Calculated properties

tetragonal LiBa2CuN2 in P4_2/mnm by Meep, on r2SCAN+rVV10 -> extinction ratio of the wire-grid polariser at a wavelength of 193 nm 18.6 dB, WGP transmittance at 193 nm 28 %
NaCrGe2O6 in C2/c by r2SCAN+U -> ρ 4.59 g/cm³, signed distance to the hull of all other phases (positive above) -6 meV/atom
Nb3S2 in I4/mmm by r2SCAN+rVV10 -> bulk elastic modulus 83 GPa
antifluorite dipotassium telluride (1 1 1) by r2SCAN+rVV10 -> surface energy 0.20 J m-2